SiO2 (silica) in Ima2, no. 46, N_O (site 3 of 3), 4.17% N doping | DFT (PBEsol) | total magnetic moment per cell: 1 Bohr magnetons | largest single-site spin moment (m_max): 0.500 Bohr magnetons